## B1 InN, -2.4% (110) biaxial strain, out-of-plane dimension fixed
DFT-PBEsol results
frequency of the lowest Γ-point optical mode (negative values denote imaginary frequencies): 302.8 cm^-1

## Al3CoIr2Ti3 in P-62m
DFT-PBEsol results
frequency of the lowest Γ-point optical mode (negative values denote imaginary frequencies): 93.27 cm^-1

## Cs2NaInH6 in Fm-3m, at 4.5 GPa
r²SCAN+D3(BJ)-ATM results
frequency of the lowest Γ-point optical mode (negative values denote imaginary frequencies): 92.66 cm^-1
average ε∞: 3.899
long-wavelength index of refraction (isotropic average): 1.975
double refraction (ne − no): 0.000

## Al2Zn3S5Se in R3, (0001)-plane biaxial strain: -1.5%
DFT-r2SCAN results
frequency of the lowest Γ-point optical mode (negative values denote imaginary frequencies): 78.54 cm^-1
average ε∞: 5.128
long-wavelength index of refraction (isotropic average): 2.264
double refraction (ne − no): 0.029